First-principles data

| compound | case | functional | length of its F-Si bond to the surface (before the kick) [Å] | Bader charge of the kicked F (before the kick) [e] |
|---|---|---|---|---|
| Si(111), with one H on each top Si atom, then modified (added HF: 2.6 per nm²) | recoil ejection of F from the surface, kick along the outward normal to the F atom, which has 1 F-Si bond to the surface and is outermost, 1.15 nm² cell at 0 K | DFT (r2SCAN) | 1.59 | -0.84 |